DFT results

| Compound | Space group | System | Theory | Remark | γ_surf [J m⁻²] |
|---|---|---|---|---|---|
| BaYPd2Ga2 | P-3m1 | (11-20) surface, 4.5 Å film | r²SCAN+SOC | doubtful: it includes the strain energy of another functional's geometry | 1.00 |